DFT results

Crystal	Space group	Case	Theory	Remark	Result
α-NaSbS$_{2}$	-	Mg replacing Na (MgNa), under the most favorable growth conditions for the defect	r²SCAN with HSE06 band edges	further charges may be stable	ΔE$_{f}$(q = +1) with the Fermi energy at the VBM -0.24 eV; ΔE$_{f}$(q = -1) with the Fermi energy at the VBM 2.51 eV
ZnIn$_{2}$Te$_{3}$Se	No. 1	Zn-site vacancy (VZn), under the most favorable growth conditions for the defect	r²SCAN+rVV10 with HSE06 band edges	further charges may be stable	ΔE$_{f}$(q = 0) with the Fermi energy at the VBM 1.64 eV; ΔE$_{f}$(q = -1) with the Fermi energy at the VBM 1.71 eV; ΔE$_{f}$(q = -2) with the Fermi energy at the VBM 2.56 eV